crystal & space group & system & theory & remark & result \\
\hline
CdSe & - & (110)-oriented film, about 8 Å thick, with tellurium in place of the outermost selenium & DFT-PBE & doubtful & DOS within ~0.2 eV of E$_{F}$ 0.251 states/eV per atom \\
VO$_{2}$(R) & - & (001) face, 5.4 Å thick film & DFT (LDA) & - & DOS within ~0.2 eV of E$_{F}$ 0.674 states/eV per atom \\
rock-salt ScN(110) slab & - & 4.7 Å thick film & DFT (LDA) & - & DOS within ~0.2 eV of E$_{F}$ 0.299 states/eV per atom \\
monoclinic NbWTe₄ (niobium tungsten telluride) & Cm, No. 8 & two-dimensional crystal, 1 layer thick & DFT-r2SCAN & - & DOS within ~0.2 eV of E$_{F}$ 0.569 states/eV per atom \\
orthorhombic PtSi & No. 62 & - & DFT-PBE & - & DOS within ~0.2 eV of E$_{F}$ 0.237 states/eV per atom \\
AlB$_{2}$ & - & (10-11)-oriented film, about 12 Å thick, with zirconium in place of the outermost aluminum & DFT-PBEsol & - & DOS within ~0.2 eV of E$_{F}$ 0.207 states/eV per atom \\
Y2In & P63/mmc & (10-10) surface, 13.8 Å film & DFT-PBEsol & - & DOS within ~0.2 eV of E$_{F}$ 1.020 states/eV per atom \\
L12 Pt$_{3}$Mn(111) slab & - & 8.9 Å thick film & DFT-PBEsol & doubtful & DOS within ~0.2 eV of E$_{F}$ 0.989 states/eV per atom \\
MoGeSi(100) slab & No. 31 & 6.8 Å thick film & DFT-PBE & - & DOS within ~0.2 eV of E$_{F}$ 0.383 states/eV per atom \\
MoTiN & No. 109 & - & DFT-PBE & - & DOS within ~0.2 eV of E$_{F}$ 0.821 states/eV per atom \\
MoHfP(10-10) slab & No. 189 & 5.9 Å thick film & DFT-PBEsol & doubtful & DOS within ~0.2 eV of E$_{F}$ 0.613 states/eV per atom \\
ZrHfN$_{2}$ & No. 187 & - & vdW-DF-cx & - & DOS within ~0.2 eV of E$_{F}$ 0.256 states/eV per atom; ⟨v$_{F}$⟩ 6.391 10⁵ m/s \\
ZnNiMn$_{2}$(110) slab & No. 123 & 4.1 Å thick film & DFT-PBE & - & DOS within ~0.2 eV of E$_{F}$ 0.688 states/eV per atom; degree of spin polarisation around E$_{F}$ -30.37 %; largest single-site spin moment (m$_{max}$) 3.720 μB \\
delafossite CoPdO$_{2}$ & No. 166 & - & DFT (LDA) & doubtful & DOS within ~0.2 eV of E$_{F}$ 0.148 states/eV per atom \\
Sn$_{2}$Ni$_{3}$Ag$_{2}$(010) slab & No. 8 & 4.0 Å thick film & DFT (LDA) & - & DOS within ~0.2 eV of E$_{F}$ 0.913 states/eV per atom \\
ZnSiCS & No. 160 & - & vdW-DF-C09 & - & DOS within ~0.2 eV of E$_{F}$ 0.216 states/eV per atom; ⟨v$_{F}$⟩ 3.464 10⁵ m/s \\